* rearranged form of amorphous SiO2 with F, one impact of a neutral 5 eV F atom, incident along the normal, on a line that passes 0.56 Å from F 1.4 Å below the top and 0.92 Å from Si 2.3 Å below the top, slab at 0 K, depths below the host's highest atom, negative above it: r²SCAN molecular dynamics (remark: one trajectory, not a mean; a learned potential made the glass) kinetic energy of the slab (at 88.6 fs) 2.32 eV, kinetic energy of the slab (at 112.6 fs) 1.89 eV, kinetic energy of the slab (at 154.5 fs) 2.52 eV, kinetic energy of the slab (at 196.5 fs) 2.21 eV
* Si(100)-(2×1), with one Br on each dimer atom, one impact of a neutral 25 eV Ne atom, incident along the normal, aimed at a point 0.1 Å from the highest Si atom, on a line that passes 0.77 Å from Br 2.1 Å above the top and 0.10 Å from Si at the top, slab at 0 K, depths below the host's highest atom, negative above it: r²SCAN molecular dynamics (remark: one trajectory, not a mean) kinetic energy of the slab (at 27.1 fs) 8.53 eV, kinetic energy of the slab (at 33.1 fs) 8.96 eV, kinetic energy of the slab (at 42.5 fs) 13.83 eV, kinetic energy of the slab (at 49.8 fs) 14.40 eV, kinetic energy of the slab (at 63.7 fs) 13.07 eV, kinetic energy of the slab (at 70.6 fs) 12.32 eV
* restructured model of amorphous Si$_{3}$N$_{4}$ containing NH$_{2}$ and NH, one impact of a neutral 5 eV O atom, 0° off-normal, 0 K slab, initial line of flight 1.12 Å from N (z = 4.2 Å) and 0.41 Å from Si (z = 5.2 Å), depth z positive into the slab from the outermost host atom: r²SCAN molecular dynamics (remark: the total energy wasn't well conserved; one trajectory, not a mean; a learned potential made the glass) kinetic energy of the slab (at 48.8 fs) 0.25 eV, kinetic energy of the slab (at 56.3 fs) 0.45 eV, kinetic energy of the slab (at 63.2 fs) 1.64 eV, kinetic energy of the slab (at 67.4 fs) 2.23 eV, kinetic energy of the slab (at 121.4 fs) 2.75 eV, kinetic energy of the slab (at 193.4 fs) 2.68 eV